NaRe2O2Cl6 in Immm / r²SCAN+rVV10 / formation energy -1.36 eV/atom
Sc2CuAuC in P4/mmm / r2SCAN / formation energy -0.52 eV/atom
TbErO2(O2) in Cm / r2SCAN / formation energy -3.28 eV/atom
CsInSe2 in C2/c / r²SCAN+rVV10 / formation energy -1.16 eV/atom
Nb5Bi4 in I4/m / r2SCAN / formation energy -0.04 eV/atom
La3MgSn12 in P4/mmm / r2SCAN / formation energy -0.39 eV/atom
SrMgInSn2 in I-4m2 / r2SCAN / formation energy -0.42 eV/atom
SrPtZn2 in Pnma / r2SCAN / formation energy -0.63 eV/atom
Ag3GaAl6 in P-3m1 / r2SCAN / formation energy 0.02 eV/atom
Pd6Cu5Zn in Cmmm / r2SCAN / formation energy -0.24 eV/atom
TaNb2VTe8 in R3m / r²SCAN+rVV10 / formation energy -0.47 eV/atom
Rh4AgZn5 in P4/mmm / r2SCAN / formation energy -0.39 eV/atom
Na2BeGeS4 in I-4 / r2SCAN / formation energy -1.04 eV/atom
CsTlThCl6 in P-31c / r²SCAN+rVV10 / formation energy -2.21 eV/atom
Au3Al in Immm / r2SCAN / formation energy -0.22 eV/atom
La4GeBi in C2/c / r2SCAN / formation energy -0.74 eV/atom
MnCo6As4 in P-6m2 / r2SCAN / formation energy -0.13 eV/atom
pyrochlore Eu2Hf2O7 / r2SCAN / formation energy -3.56 eV/atom
La3Mg2Au3Al in Amm2 / r2SCAN / formation energy -0.74 eV/atom
Mg(IO3)2·4H2O in P2_1/c / r²SCAN+rVV10 / formation energy -1.06 eV/atom
Sr2Pt3InGa4 in P-4m2 / r2SCAN / formation energy -0.81 eV/atom
BaLaCuSe3 in Pnma / r²SCAN+rVV10 / formation energy -1.88 eV/atom
CuAgIn4 in I4/mcm / r2SCAN / formation energy -0.03 eV/atom
CsNiGaF6 in Imma / r²SCAN+U / formation energy -2.83 eV/atom
Pd6PtBi2 in C2/m / r2SCAN / formation energy -0.18 eV/atom
Ti3NbRu4 in Pmmm / r2SCAN / formation energy -0.69 eV/atom
Cu4Al in P2_1/m / r2SCAN / formation energy -0.16 eV/atom
BaMgZn4Al2 in R-3m / r2SCAN / formation energy -0.13 eV/atom
KLiMgCl4 in P21/m / r²SCAN+rVV10 / formation energy -2.15 eV/atom
SrRh3Ge2 in Imma / r2SCAN / formation energy -0.76 eV/atom
BaAu2GeSe2S2 in C2 / r²SCAN+rVV10 / formation energy -0.81 eV/atom
La3Pd2Sn3 in Cmcm / r2SCAN / formation energy -0.96 eV/atom